According to HSE06+D3, C5H4N2O3Se2 (P-1) (at 3 GPa) has a computed direct band gap of 3.091 eV.

At the r²SCAN level, Al6 As2 P1 Sb3 (P1) (same cell size and shape as Ga6PAs2Sb3) shows a computed direct band gap of 1.103 eV.

According to HSE06+D3(BJ), fluorite-type SnO2 (Fm-3m) has a computed direct band gap of 3.201 eV. When SnO2 (rutile, P42/mnm) is measured, the band gap is 3.54 eV (298 K, direct).

At the HSE level, Lu1 Se2 (C2/m) shows a computed direct band gap of 2.330 eV.

According to DD-RSH-CAM, phosphoric acid (H3PO4) (Cm) (external pressure of 1 GPa) has a computed direct band gap of 11.37 eV.

According to GGA-PBEsol, BaLaZnNbO6 (P1) (-3% uniaxial strain along [001], other dimensions held) has a computed direct band gap of 3.149 eV.

At the GGA-PBEsol level, Cs1 S2 Sc1 (R-3m) shows a computed direct band gap of 2.264 eV.

According to HSE, Ag1 Fr3 K2 P1 Sb1 (R3m) has a computed direct band gap of 1.591 eV.

At the HSE level, Ca2 F2 S1 (P-3m1) shows a computed direct band gap of 4.792 eV, a GH of 41.05 GPa, a modulus of elasticity (Hill average) of 102.9 GPa, a C11 of 112.7 GPa, a C12 of 39.12 GPa and a C13 of 49.07 GPa.

According to HSE06+D3(BJ), As1 Bi1 O1 S2 (P4/nmm) has a computed direct band gap of 0.785 eV.

At the HSE level, Cd3 Pb1 S3 Te1 (R3m) shows a computed direct band gap of 1.754 eV.

According to HSE, Cu4ScInAl2S4Se4 (C2) has a computed direct band gap of 2.123 eV.

At the r²SCAN+D3(BJ)-ATM level, C8H6F3NO (P-1) (external pressure of 3 GPa) shows a computed direct band gap of 3.411 eV.

According to DSH, C4H8N2O2Se (P-1) has a computed direct band gap of 5.112 eV.

At the mBJ+SOC level, ordered Sn0.2Si0.8 (I-4m2) (biaxial ε∥ = +2%, (001) plane) shows a computed direct band gap of 0.693 eV.

According to r²SCAN, As3 B4 Ga1 P1 Sb1 (P1) (external pressure of 6 GPa) has a computed direct band gap of 1.920 eV.

According to HSE, Ge1 Mg1 O4 Zn1 (Cm) has a computed direct band gap of 3.820 eV and a median energy of optical excitations of 11.83 eV.

At the LDA level, cadmium indate (CdIn2O4) (R3m) shows a computed direct band gap of 0.346 eV.

At the r²SCAN+D3(BJ) level, C6H12 (P21/c) shows a computed direct band gap of 7.312 eV.

According to LDA, zinc cyanamide (ZnCN2) (I-42d) has a computed direct band gap of 3.771 eV.

At the sX-LDA level, BaCaAg2As2 (P-3m1) shows a computed direct band gap of 0.285 eV.

At the DD-RSH-CAM level, C4H15B11Br6Pb (P-1) shows a computed direct band gap of 6.523 eV.

At the LDA level, beta-Li3PO4 (Pmn21) (-1% uniaxial strain along [100]) shows a computed direct band gap of 6.037 eV. As measured, unstrained Li3PO4 (γ, Pnma) has a band gap of 8.0 eV (single crystal).

At the B3PW91 level, C6H4ClN3 (P-1) (external pressure of 1 GPa) shows a computed direct band gap of 4.114 eV.